DFT results

rMS-RPBEl predicts that Hf<sub>3</sub>CN<sub>2</sub> (space group P4/mmm, No. 123) has a DOS near E<sub>F</sub> (about ±0.4 eV) of 0.242 states/eV per atom.
MS-PBEl gives IrRuO<sub>4</sub> (space group I4<sub>1</sub>md, No. 109) a DOS near E<sub>F</sub> (about ±0.4 eV) of 0.454 states/eV per atom.
DFT-PBEsol gives Mg<sub>Sb</sub> (q = 0) in CuMgSb (space group Cmc2<sub>1</sub>, No. 36) (24-site supercell) a DOS near E<sub>F</sub> (about ±0.4 eV) of 0.197 states/eV per atom.
rVV10 predicts that V<sub>S</sub> (q = 0) (site 4 of 8) in ZrHf<sub>4</sub>S<sub>8</sub>Te<sub>2</sub> (space group P3m1, No. 156) (45-site supercell) has a DOS near E<sub>F</sub> (about ±0.4 eV) of 0.354 states/eV per atom.
DFT-r2SCAN predicts that V<sub>Ir</sub> (q = 0) in Al<sub>3</sub>Rh<sub>2</sub>Ir (space group P4/mmm, No. 123) (24-site supercell) has a DOS near E<sub>F</sub> (about ±0.4 eV) of 0.285 states/eV per atom.
vdW-DF2 predicts that O<sub>B</sub> in AlB<sub>2</sub> (space group P6/mmm, No. 191) (with 6.25% oxygen) has a DOS near E<sub>F</sub> (about ±0.4 eV) of 0.138 states/eV per atom.
DFT-HSE06 predicts that Ga<sub>2</sub>Cu<sub>2</sub>Y (space group I4/mmm, No. 139) has a DOS near E<sub>F</sub> (about ±0.4 eV) of 0.388 states/eV per atom.
DFT-HSE06 gives V<sub>Ir</sub> (q = 0) in InIr<sub>2</sub>Sc (space group P4/mmm, No. 123) (32-site supercell) a DOS near E<sub>F</sub> (about ±0.4 eV) of 0.217 states/eV per atom.
DFT (LDA) gives Zn<sub>Al</sub> (next to 5 Al, 8 Cu and 1 Zr) in Al<sub>5</sub>Cu<sub>7</sub>Zr (space group Cm, No. 8) (1 out of 10) a DOS near E<sub>F</sub> (about ±0.4 eV) of 0.315 states/eV per atom.
rVV10 gives Y4Zn3Ga (space group R-3m) a DOS near E<sub>F</sub> (about ±0.4 eV) of 0.835 states/eV per atom.
HSE03 gives Ag<sub>In</sub> in InMg<sub>7</sub> (space group C2/m, No. 12) (1 out of 4) a DOS near E<sub>F</sub> (about ±0.4 eV) of 0.381 states/eV per atom.
HSE12 predicts that Sn<sub>In</sub> (site 2 of 3) in In<sub>6</sub>Cu<sub>6</sub>La (space group C2/m, No. 12) (1 out of 12) has a DOS near E<sub>F</sub> (about ±0.4 eV) of 0.218 states/eV per atom.
DFT-r2SCAN gives the (010) surface of SnCu<sub>2</sub>Ca<sub>2</sub> (space group C2/c, No. 15) (film 5.6 angstroms in thickness) a DOS near E<sub>F</sub> (about ±0.4 eV) of 0.542 states/eV per atom.
DFT-HSE06 predicts that Sn<sub>2</sub>AuZr<sub>6</sub> (space group P31m, No. 157) has a DOS near E<sub>F</sub> (about ±0.4 eV) of 0.681 states/eV per atom.
OFR2 predicts that TaSc<sub>8</sub>SbS<sub>4</sub> (space group Amm2, No. 38) has a DOS near E<sub>F</sub> (about ±0.4 eV) of 0.717 states/eV per atom.
DFT-PBEsol gives Co2Cu4AgAl (space group Pmm2) a DOS near E<sub>F</sub> (about ±0.4 eV) of 0.800 states/eV per atom and a largest atomic spin magnetic moment of 1.379 μB.